Computed values

At the PBEsol on HSE06 geometries level, a native silicon interstitial in β-SiC (3C polytype, charge +3, spin 1/2, about C3v symmetry, nucleus: C with 4 Si at 1.82 to 1.90 Å, 3.65 Å from the atom with the most spin, mean of 3 alike) (remark: the cell is far too small for this state) shows a ¹³C isotropic hyperfine parameter a_iso of 28.8 MHz, a dipolar ¹³C hyperfine coupling constant T (A∥ = a_iso + 2T) of 0.06 MHz and a spin density integrated over the atom's Voronoi cell of 0.005 electrons.